First-principles data

crystal  symmetry  functional  m$_{e}$* (DOS) [m₀]  conduction band effective density of states N$_{c}$ at 300 K [per cm³]  energy separation between the two lowest conduction bands [eV]  m$_{h}$* [m₀]  valence-band density-of-states effective mass [m₀]  effective density of states in the valence band at 300 K [per cm³]
C$_{6}$H$_{19}$N$_{4}$O$_{7}$P  P2$_{1}$, monoclinic  r2SCAN+rVV10  8.1  5.7e+20  0.00  25  14  1.3e+21